First-principles data

crystal, functional, result
Pt supported on Pd-covered Ru(0001) under an external strain of −1.2%, VASP (RPBE), d-band centre -2.16 eV; lowest exchange energy with the second layer -0.03 eV; height of OH above the scaling line 0.34 eV; overpotential of oxygen reduction 0.435 V; overpotential of hydrogen evolution 0.00 V
Pt₃Sn/Ir(111) under +1.2% strain at 150 °C, VASP (RPBE), d-band centre -2.45 eV; lowest exchange energy with the second layer 0.71 eV; CO adsorption energy -0.867 eV; M-CO stretch of atop CO 473 cm⁻¹; C-O stretch of atop CO 2071 cm⁻¹
"Au3Ni/Re(0001) at −1.5% strain, 400 °C", our DFT code (PBE), d-band centre -3.93 eV; lowest exchange energy with the second layer 0.70 eV; CO adsorption energy -1.38 eV; M-CO stretch of atop CO 465 cm⁻¹; C-O stretch of atop CO 2029 cm⁻¹
Pd₃Au on Pt/Ru(0001), our DFT code (PBE), d-band centre -2.02 eV; lowest exchange energy with the second layer 0.18 eV; overpotential of oxygen reduction 0.778 V
Ir₃Rh-covered rhodium (111) slab strained by −1%, VASP (RPBE), d-band centre -2.04 eV; lowest exchange energy with the second layer -0.02 eV; height of OH above the scaling line 0.10 eV; overpotential of oxygen reduction 0.989 V; overpotential of hydrogen evolution 0.19 V
Pt/Rh(111) at +2% strain, VASP (RPBE), d-band centre -2.25 eV; lowest exchange energy with the second layer 0.29 eV; height of OH above the scaling line 0.10 eV; overpotential of oxygen reduction 0.552 V; overpotential of hydrogen evolution 0.03 V
"Pd/Ir(111), 110 °C", VASP (RPBE), d-band centre -2.02 eV; lowest exchange energy with the second layer 0.57 eV; M-CO stretch of atop CO 430 cm⁻¹; CO coverage 0.46 ML
(111) surface of platinum, our DFT code (PBE), d-band centre -2.25 eV; lowest exchange energy with the second layer 0.00 eV; height of OH above the scaling line 0.33 eV; overpotential of oxygen reduction 0.735 V